We ran a mean-field microkinetic model on r2SCAN+rVV10//rev-vdW-DF2 (worse than guessing on published processes) on thermal ALD of HfSi on Si-terminated HfSi(210) (axes b < c < a) from Hf(CH3)2Cp2, then SiH2Cl2 (doses: 10 Pa for 2 s then 100 Pa for 10 s, with 5 s purges) (remark: this model missed its lab check; the model has no sink for the precursor's carbon, so any that stays limits growth; no growth of HfSi, with solid SiC favoured; that may be false, as this functional puts deposition too far uphill) and found that its net GPC (Hf, 400 °C) is 0.00 atoms/nm² and its net GPC (Si, 400 °C) is 0.00 atoms/nm².